1. Pd5CuHg3 in I4mm: r2SCAN shear modulus 40 GPa, Young's modulus 109 GPa
2. VRu in P4/nmm: r2SCAN bulk modulus 245 GPa
3. K5(O2)Br3 in C2/m: r²SCAN+rVV10 bulk modulus 17 GPa
4. DyAuAl in Pnma: r2SCAN bulk modulus 104 GPa
5. LiGe3As3 in C2/m: r²SCAN+rVV10 shear modulus 20 GPa, Young's modulus 48 GPa
6. Bi2Nb3Te5 in I-43m: rev-vdW-DF2 net moment 0.00 μB/atom
7. SnSb2Se in R3m: HSE06+D3 density 6.62 g/cm³, energy above competing phases 52 meV/atom
8. Cu2CdP8 in P1: r²SCAN+rVV10 lattice thermal conductivity along a at 300 K by the Boltzmann equation in r2SCAN 2.35 W/(m K), lattice thermal conductivity along b at 300 K by the Boltzmann equation in r2SCAN 2.37 W/(m K), lattice thermal conductivity along c at 300 K by the Boltzmann equation in r2SCAN 2.12 W/(m K), free path beyond which half of the heat is carried at 300 K by the Boltzmann equation in r2SCAN 75.1 nm, mean lattice thermal conductivity with one isotope of each element at 300 K by the Boltzmann equation in r2SCAN 2.26 W/(m K), share of the heat-carrying phonons' scattering that is by four-phonon collisions at 300 K by the Boltzmann equation in r2SCAN 12.3 %
9. Nb3S4 in P63/m, spin-orbit: if heavy: linear response in r²SCAN electron-phonon coupling λ 0.79
10. Ni3GaTeSe in P63mc: r2SCAN (remark: the magnetic order is undecided) largest atomic moment 0.17 μB, magnetisation 0.00 T, size of the spin polarisation at Fermi level 0.00 %, lead of parallel spins over the best other order -1 meV per magnetic atom
11. LiCa3C20 in Pmmm: r2SCAN volume 10.1 Å³/atom
12. CuBe3AlO5 in R3m, temperature: 300, grain: 20: r²SCAN+U lattice thermal conductivity in its best direction at 300 K by the Boltzmann equation in r2SCAN+U 110.79 W/(m K), mean lattice thermal conductivity with one isotope of each element at 300 K by the Boltzmann equation in r2SCAN+U 87.27 W/(m K), share of the heat-carrying phonons' scattering that is by four-phonon collisions at 300 K by the Boltzmann equation in r2SCAN+U 6.2 %, free path beyond which half of the heat is carried at 300 K by the Boltzmann equation in r2SCAN+U 49.9 nm, lattice thermal conductivity along a at 300 K by the Boltzmann equation in r2SCAN+U 110.79 W/(m K), lattice thermal conductivity along b at 300 K by the Boltzmann equation in r2SCAN+U 110.79 W/(m K)
13. silicon telluride in R-3m: vdW-DF-cx density 5.71 g/cm³, energy above competing phases 42 meV/atom, states at Fermi level 0.48 per eV per atom; vs measured: Si2Te3 (hexagonal, P-31c): density 4.5 g/cm³
14. NiV2O6 in P-1: r²SCAN+U bulk modulus 108 GPa
15. L12 MgAl3, spin-orbit: if heavy: r2SCAN logarithmic mean energy of the phonons that couple in r2SCAN, with any correction for spin-orbit coupling 25.1 meV, London penetration depth without defects in r2SCAN, with any correction for spin-orbit coupling 24 nm, coherence length without defects in r2SCAN, with any correction for spin-orbit coupling 3773 nm, product of λ and the phonons' mean square energy in r2SCAN, with any correction for spin-orbit coupling 301 meV²
16. thallium monotelluride (111) surface in Fm-3m: r2SCAN surface energy 0.25 J/m2